{"compound": "Ta2AlC", "space_group": "P63/mmc", "system": "F trapped at a vacancy of Al, F next to 2 Al and 2 Ta", "method": "RPBE on rescaled r2SCAN geometries", "remark": "not checked against measurements", "binding energy of interstitial fluorine to the vacancy excluding ZPE (positive for attraction) [eV]": 1.10, "F–vacancy binding energy (relative to interstitial F, positive for attraction, with r2SCAN ZPE correction) [eV]": 1.09}